First-principles data

Compound	Symmetry	Theory	Formation energy [eV/atom]
intermetallic CoCu3Sn4	P-3m1	PBEsol	-0.07